Simulation summary

| Formula | System | Method | Remark | Co 2p3/2 BE (vs. EF, one-point calibration to experiment) [eV] |
|---|---|---|---|---|
| clean Co(0001) surface | surface Co atom (bonded to 9 Co, and to O of the adsorbate; level with the adsorbate-free surface's top heavy atom; one of 3 alike) beside the adsorbed product of the step MoOCl4 → MoOCl3* + Cl*, adsorbed at a surface density of 1.19 × 10¹⁴ per cm² | r²SCAN ΔSCF on r²SCAN+rVV10 geometries | its lab check passed, but had no case like this; its calibration, in a metal, may not carry over; the product may have lower forms; about the mean of a spin-split line | 778.36 |